Calculated properties

At the transition-state theory on PBEsol with r²SCAN+rVV10's prefactor level, a single Al adatom on Rh(100) (remark: the same calculation in r2SCAN+rVV10 missed its lab check on barriers; the prefactor is assumed, and may be tenfold off) shows a surface exchange rate per path for the adatom at 25 °C of 2.8e-12 s⁻¹, a surface exchange rate per path for the adatom at 100 °C of 2.3e-07 s⁻¹, a surface exchange rate per path for the adatom at 250 °C of 0.091 s⁻¹ and a surface exchange rate per path for the adatom at 400 °C of 120 s⁻¹.

According to HISS, substitutional C on an O site with added H near the amorphous HfO2/amorphous InGaZnO4 interface (in the amorphous InGaZnO4, 6.7 Å away from interface 1) (remark: one site in one model; the glass itself may hold the carrier; the passivant doesn't stay bonded at the defect; a nearby site is lower; a lower state of another sort isn't counted; includes a wider rearrangement of the stack; an unsure charge correction; the same calculation in HSE06 missed its lab check) has a (+7/-1) charge transition level above the VBM of amorphous InGaZnO4 of 3.21 eV.

At the HSE06 on r²SCAN geometries level, an O atom (bonded to 2 In and 2 Zn; to 2 In and 1 Zn without the defect; 3.38 Å from the defect) at an O vacancy (charge +2; the missing O was bonded to 2 In and 2 Zn; nearest metals In at 2.4 Å, In at 2.4 Å, Zn at 2.5 Å, Zn at 2.5 Å and Zn at 2.8 Å) in amorphous indium zinc oxide with an atomic In:Zn ratio of 1:2 (remark: such values missed their lab check; a learned potential made the glass; includes a lasting rearrangement of the glass) shows an oxygen-17 quadrupolar coupling C_Q of 2.25 MHz.

According to harmonic transition-state theory on rev-vdW-DF2, the surface step H2O2* + O* → OOH* + OH* on an Mo(110) slab carrying 10.7 preadsorbed O atoms per nm² (supercell area of 1.12 nm²) (remark: this method missed its lab check on clean surfaces' barriers; an adsorbed state may be short-lived; the layer has a lower arrangement that the search missed; the layer rearranges into a higher form than its reference, and a lower one may exist; only an estimate, as no saddle converged) has a log10 of the forward rate coefficient in s⁻¹ per surface site at 200 °C, for unit coverages of the reactants of 8.2, a log10 of the forward rate coefficient in s⁻¹ per surface site at 300 °C, for unit coverages of the reactants of 9.0 and a log10 of the forward rate coefficient in s⁻¹ per surface site at 400 °C, for unit coverages of the reactants of 9.5.

According to harmonic transition-state theory on rev-vdW-DF2, the reaction AlI3* → AlI2* + I* on Al/Ir-terminated IrAl(110) precovered with 9.8 F per nm² (1.02 nm² cell) (remark: this method missed its lab check on clean surfaces' barriers; the layer has a lower arrangement that the search missed; the barrier may be too high, as the path starts above the reactants' lowest state; the saddle has no imaginary mode on a rigid slab; the surface itself rearranges; the layer rearranges into a higher form than its reference, and a lower one may exist; the search may have missed a lower arrangement of the layer; may include a further rebuilding of the surface; may be too fast, as any rise to the separated fragments isn't counted) has a base-10 logarithm of the reaction probability per incident gas molecule at 300 °C, if not blocked by the layer of 0.0.

According to r2SCAN meta-GGA, InP in P63mc (wurtzite structure, in shear on (0001) along [1-100], other stresses relaxed) has a length of the most stretched In–P bond at 38.5% shear strain of 2.866 Å.

At the ωB97M-V//ωB97X-D3(BJ) level, the gas-phase ligand exchange Sc(C2H5)2Br + Zn(C2H5)2 → Sc(C2H5)3 + Zn(C2H5)Br (remark: not checked against measurements) shows an enthalpy change of the reaction at 298 K of 67.8 kJ mol⁻¹, a ΔrG(100 °C, 1 bar) of 67.9 kJ mol⁻¹, a ΔrG(200 °C, 1 bar) of 67.4 kJ mol⁻¹, a ΔrG(300 °C, 1 bar) of 66.7 kJ mol⁻¹ and a ΔrG(400 °C, 1 bar) of 65.9 kJ mol⁻¹.

According to r2SCAN meta-GGA, an O atom (bonded to 2 In and 2 Ga; 3.69 Å from the defect) at interstitial H (charge -1; as a hydroxyl; nearest metals Ga at 2.2 Å, Ga at 2.7 Å, Ga at 2.7 Å, Ga at 2.8 Å and In at 3.0 Å) in amorphous oxide with a metal composition of In:Ga:Zn = 1:4:1 (remark: such values missed their lab check; a learned potential made the glass; metals trap two of the electrons, and in HSE06 such forms are almost never as stable as charge +1; includes a lasting rearrangement of the glass) has an oxygen-17 quadrupolar coupling C_Q of 4.30 MHz and an asymmetry parameter η of the electric field gradient tensor of 0.27.

According to HSE06 (partly with r²SCAN force constants) + T-matrix and Boltzmann transport, the Fe_{i} defect in sphalerite ZnSe (q = +1, S = 3/2, without phonon–carrier scattering, n_def = 1×10²⁰ cm⁻³) (remark: the same calculation in r2SCAN missed its lab check on dopants that give free carriers; the defect's scattering is probably a little low; leaves out scattering by the defect's spin or reorientation) has a phonon thermal conductivity at 300 K with mean free paths limited to 20 nm by boundary scattering of 3.54 W/(m K), a phonon thermal conductivity at 300 K with mean free paths limited to 100 nm by boundary scattering of 6.60 W/(m K) and a phonon thermal conductivity at 300 K with mean free paths limited to 1000 nm by boundary scattering of 10.7 W/(m K).

According to r²SCAN-D4/SMD//B3LYP-D4, the aqueous cleavage of the Sn-O bond of Sn(OH)3-OSi(OH)3 (a cluster model of a silicate of Sn) by F⁻ (3 further explicit waters, etchant at 1 mol/L, a path on which the metal first binds the new group) (remark: this method missed its lab check; the metal has fewer neighbors than in many solids, so may react far more easily than its film; the metal may hold too few waters; ωB97M-V's barriers on metals are below measured ones; forms with a further bridge, which can be much lower, were left out) has an activation free energy at 25 °C (largest rise from the reactants or any earlier minimum) of 43.5 kJ mol⁻¹ and a log10 of the per-bond transition state theory rate in s⁻¹ at 25 °C in 1 M etchant of 5.2.

At the rev-vdW-DF2 with HSE06 band edges level, Bi on S's site in Ge4SeS3 in P-1 (an ordered alloy, on the 2i site with 3 Ge neighbours at a mean 2.43 Å, with the pure elements as reservoirs) (remark: not checked against measurements) shows an E_form (EF at midgap) of 1.94 eV and an equilibrium charge state for a mid-gap Fermi level of -1 e.

At the optB86b-vdW on r²SCAN geometries level, the Mo_{Al} defect in Al3Ru2 in I4/mmm (energetically preferred site among the inequivalent ones) (remark: not checked against measurements) shows a defect formation energy of dissolved Mo, chemical potentials fixed by bulk Mo and bulk Al of 1.21 eV.

According to HSE06//r²SCAN+rVV10, bare tetragonal SrTiO3(001), SrO-ended, after 0.8 O per nm² were each replaced by 2 Br (1.21 nm² supercell) has a surface-modification-induced change in vacuum level relative to the electrostatic potential at the slab center of 1.92 eV.

At the HSE06 hybrid DFT level, the La_{Hf} defect in o-HfO2 in Pca21 (charge +2, spin 3/2, about C1 symmetry, nucleus: O with 3 Hf at 2.14 to 2.27 Å and 1 O at 2.29 Å, with the most spin) (remark: a lower, rearranged state exists; the ground state is unsure; the defect's images may have set the spin's place; the electron may be partly the host's own) shows an isotropic ¹⁷O HFCC of -19.5 MHz, a ¹⁷O dipolar hyperfine coupling T (A∥ = a_iso + 2T) of -31.3 MHz, a ¹⁷O CQ of -9.06 MHz, a ηQ of 0.05, a net unpaired spin inside the atomic Voronoi polyhedron of 0.604 electrons and an integrated s spin density inside the atomic PAW sphere of 0.012 electrons.

According to RPBE//rev-vdW-DF2, Mo(NH)I* rearrangement to Mo(HI)N* over Mo/N-terminated β-Mo2N(001) (remark: the program warned about an electronic state; a lower path, on which other bonds change too, may exist) has an activation energy (Ea) relative to the adsorbed reactant state of 2.98 eV.

According to PBEsol on HSE06 geometries, the F_{O}-Vac_{O} complex in rutile GeO2 in P42/mnm (charge 0, spin 1/2, about C2v symmetry, nucleus: O with 3 Ge at 1.85 to 1.87 Å, 1.87 Å from the atom with the most spin, mean of 2 alike) has an isotropic ¹⁷O HFCC of -50.7 MHz, a ¹⁷O dipolar hyperfine coupling T (A∥ = a_iso + 2T) of -7.50 MHz, a ¹⁷O CQ of 7.26 MHz and a net unpaired spin inside the atomic Voronoi polyhedron of 0.049 electrons.

At the r²SCAN on HSE06 geometries level, the As_{Ga}-Ga_{As} complex in zinc-blende GaAs (S = 1/2 center, net charge -1, symmetry ~C3v) (remark: this charge is never the stable one) shows a net unpaired spin on all arsenic atoms combined of 0.75 electrons and a net unpaired spin on all gallium atoms combined of 0.25 electrons.

At the transition-state theory with Eckart tunneling on ωB97M-V//ωB97X-D3(BJ) level, the gas-phase oxidative addition NiCl2 + CH3CH2I → Ni(C2H5)Cl2I (remark: this method missed its lab check on rates; may be far slower at low pressure; backside and radical paths weren't searched) shows a log10(k∞/cm³ molecule⁻¹ s⁻¹) at 100 °C of -30.6, a log10(k∞/cm³ molecule⁻¹ s⁻¹) at 200 °C of -27.0, a log10(k∞/cm³ molecule⁻¹ s⁻¹) at 300 °C of -24.6 and a log10(k∞/cm³ molecule⁻¹ s⁻¹) at 400 °C of -22.9.

At the r²SCAN+rVV10 level, the band of the O-H stretch of hydrogen-bonded OH bonded to Si (one mode per cell) at the reacting site after the step O-H* + O-HfI3* → (O)2HfI2* + HI (earlier: HfI4 binds at O-H and loses I as HI) on a-SiO2 surface at a coverage of 4.1 OH/nm² (1.5 nm² surface cell) (remark: one small patch, and a learned potential made the glass; the product may have lower forms) shows a mean bond distance of the stretching bonds of 0.972 Å, a Cartesian spring constant between the bonded atoms along the internuclear axis of 44.1 eV/Å² and a H···O hydrogen-bond length of 1.80 Å.

According to rev-vdW-DF2, the reaction Zr(MeCp)2* → Zr(MeCp)* + (MeCp)* on Si-terminated ZrSi2(021) (axes c < a < b) (remark: this method puts whole depositions too far uphill) has a ΔE of reaction with adsorbates at infinite separation of -0.33 eV.

According to r²SCAN+rVV10 on rescaled rev-vdW-DF2 geometries, a single niobium atom substituted into the copper lattice 1.2 Å beneath the (110) face (remark: the same calculation in rev-vdW-DF2 missed its lab check on pure metals) has a substitutional energy of Nb at the Cu site (μ_Nb and μ_Cu from the pure solids) of 1.17 eV and a solute segregation energy (zero at the corresponding site 3.7 Å deep, negative where this site is more stable) of -0.15 eV.

According to r2SCAN meta-GGA, Ta on Si's site at the Frank partial of interstitial type in Si in Fd-3m (Burgers vector 1/3⟨111⟩, line along ⟨110⟩, fault plane (111), core structure: 5/7 ring, with every atom fourfold, one defect per 15.4 Å of line) (remark: this method missed its lab check) has an Eb to the dislocation (Eb > 0 attractive), EF − E_VBM = 0.16 eV of 2.13 eV and an Eb to the dislocation (Eb > 0 attractive), EF − E_VBM = 0.42 eV of 2.13 eV.

At the PBE0-D3(BJ)//ωB97X-D3(BJ) level, the gas-phase dissociative ionization e⁻ + Hf(OMe)3(OSiMe3) → Hf(OMe)3 + OSiMe3⁺ (rearranged) + 2 e⁻ (remark: not checked against measurements) shows a thermodynamic threshold energy at 0 K of 11.82 eV.

According to r2SCAN meta-GGA, an O atom (bonded to 1 In and 2 Ga; 3.70 Å from the defect) at an O vacancy holding two H (charge +2; as one H on metal and a hydroxyl; the missing O was bonded to 3 In and 1 Ga; nearest metals In at 2.0 Å, In at 2.2 Å, Ga at 2.4 Å, In at 2.8 Å and In at 3.8 Å) in amorphous In-Ga oxide (In:Ga = 1:1) (remark: not checked against measurements; a learned potential made the glass; without the cell's charged background, about 0.2 eV higher per unit of positive charge; with the core hole its sign may differ) has an initial-state chemical shift of the O 1s binding energy from its mean in the defect-free film of 0.12 eV and an O 1s binding energy shift in the initial-state approximation, relative to the same atom without the defect of 0.07 eV.

According to r²SCAN+rVV10, a vacuum-separated Hf0.5Zr0.5O2 (101) slab containing 6 cation planes and constructed from the tetragonal structure (space group P42/nmc) (indexed on a 3.6 × 3.6 × 5.2 Å cell, Hf and Zr in alternate planes, 1×2 cell, bare, doped with 1 Si for Hf per 90 Å² cell, dopants in the outermost cation layer at the face with the lower vacuum level before doping) (remark: not checked against measurements) has a Si dopant formation energy with α-cristobalite as the source and m-HfO2 as the sink of 0.441 eV per Si and a Δ(ΔE_vac) on doping (higher minus lower vacuum-level face of the undoped film) of -0.32 eV.

At the ωB97M-V//ωB97X-D3(BJ) level, an intermediate of the gas-phase ligand exchange Mo((CH3)3CN)2Cl2 + AlH3 → MoH((CH3)3CN)2Cl + AlH2Cl (S = 0, new bonds formed and old bonds not yet broken) (remark: not checked against measurements) shows a H(298 K) − ΣH(free reactants, 298 K) of -124.3 kJ mol⁻¹.

According to r2SCAN meta-GGA, the Sr_{Zr}-H_{i} complex in monoclinic ZrO2 in P21/c (net charge -1 e) has a Q_Zr (Bader, single atom at r = 4.4 Å from the defect centre) of 2.65 e.

According to r²SCAN+rVV10, the etch step (*Ge)2(*GeBr)GeBr + H2O(g) → (*Ge)2GeBr(OH) + *GeHBr (H2O breaking the Ge-Ge dimer bond) on (2×1) Ge(100) with one bromine atom chemisorbed on each atom of the surface dimers (cell area 1.28 nm²) (remark: this method missed its lab check on barriers) has an intrinsic activation barrier (referenced to the adsorbed reactants) of 1.81 eV, an energy of the transition state with respect to the infinitely separated reactants of 1.29 eV, a reverse activation barrier of 0.27 eV and an overall energy barrier (largest rise from any state to a later one) of 1.81 eV.

At the harmonic transition-state theory on optB88-vdW//rev-vdW-DF2 level, CH2NH2_ads → CHNH2_ads + H_ads on silicon-terminated Mo5Si3(110) (remark: the same calculation in rev-vdW-DF2 missed its lab check on barriers) shows a log10 of the forward rate constant in s⁻¹ at 200 °C of 3.5, a log10 of the forward rate constant in s⁻¹ at 300 °C of 5.0, a log10 of the forward rate constant in s⁻¹ at 400 °C of 6.1 and a log10 of the backward rate constant in site⁻¹ s⁻¹ at 300 °C and unit coverages of 4.8.

According to PBEsol on r²SCAN geometries, dissolved Ta in Ni2Si in Pnma (rich limits set by the pure elements or spontaneous vacancies, ignoring other compounds) (remark: not checked against measurements; the whole cell distorts, so it may depend on the cell's size; this route is in doubt) has an activation energy for interstitial diffusion at equilibrium under Ni-rich conditions, referenced to the most stable site of 5.76 eV and an activation energy for interstitial diffusion at equilibrium under Si-rich conditions, referenced to the most stable site of 5.34 eV.

At the LAK on r²SCAN geometries level, an O atom (bonded to 3 Ga at 1.82 to 2.00 Å) (the 3rd highest in coupling of 3 such) in a-Ga2O3 (defect-free quenched configuration #8) (remark: such values missed their lab check; a learned potential made the glass) shows an oxygen-17 quadrupolar coupling C_Q of 4.42 MHz.

According to TASK, O vacancy in the vicinity of the a-HfO2/a-La2O3 interface (site in the amorphous La2O3 film, 5.8 Å off interface 2, CN = 4 (La)) (remark: one site in one model; includes a wider rearrangement of the stack; not converged with the cell's size; the same calculation in HSE06 missed its lab check) has a (+1/0) charge transition level above the VBM of amorphous La2O3 of 3.75 eV.